Simulation summary

ordered In0.5Ga0.25Al0.25As(010) surface (No. 8), t_film = 10.4 Å / DFT-r2SCAN / conduction band minimum below the vacuum level 4.1 eV
ordered Ga0.5Al0.5As0.5Sb0.5(11-20) surface (No. 160), t_film = 12.6 Å / PBEsol+D3(BJ) / conduction band minimum below the vacuum level 4.2 eV
wurtzite indium(III) antimonide(11-20) surface, t_film = 4.6 Å / DFT-HSE06 / conduction band minimum below the vacuum level 3.4 eV; vs measured: InSb (F-43m): electron affinity = 4.59 eV (300 K)
1T-tin(IV) selenide (No. 164), 2D form, 4-layer / PBE+D3 / conduction band minimum below the vacuum level 5.6 eV; vs measured: SnSe2 (P-3m1): electron affinity = 5.18 eV (n-type)